| Crystal | System | Functional | Remark | Overall ESR hyperfine broadening from In, Ga and H nuclei (standard deviation σ) [mT] | Residual In, Ga and H hyperfine-induced ESR width without the dominant nucleus (SD of the full spectrum about its centre) [mT] | Fractional spin participation ratio in a supercell of approximately 170 atoms |
|---|---|---|---|---|---|---|
| low-density amorphous InGaZnO4 (5.53 g/cm³) | O vacancy holding one H (charge 0; as H on metal; the missing O was bonded to 2 In and 1 Ga; nearest metals Ga at 1.7 Å, In at 2.6 Å, Ga at 2.9 Å, Zn at 3.2 Å and Ga at 3.5 Å) | LAK on r2SCAN geometries | not checked against measurements; a learned potential made the glass; it may ionize in a larger cell; this form is never the stable one in HSE06 | 510.8 | 35.7 | 0.051 |